An O atom (bonded to 1 Ga and 3 Zn; 3.61 Å from the defect) at interstitial H (charge -1; as H on metal; nearest metals Ga at 1.6 Å, Zn at 3.1 Å, Zn at 3.2 Å, Ga at 3.2 Å and Zn at 3.3 Å) in low-density amorphous InGaZnO4 (5.24 g/cm³) was studied in LAK on r2SCAN geometries (remark: such values missed their lab check; a learned potential made the glass; usually not the lowest form at this charge), where its quadrupole coupling C_Q of ¹⁷O equals 2.01 MHz.